DD-PBE0 on HSE06 geometries run on hexagonal lanthanum oxide, Zr-O pair (Zr_La–O_i), charge +2, spin 1/2, about C1 symmetry, nucleus: La with 7 O at 2.34 to 2.74 Å, 4.76 Å from the atom with the most spin (remark: the isotropic part lacks core polarization) finished: A_iso(¹³⁹La) = 11.0 MHz, anisotropic HF constant b of ¹³⁹La (defined by A∥ = a + 2b) = 3.66 MHz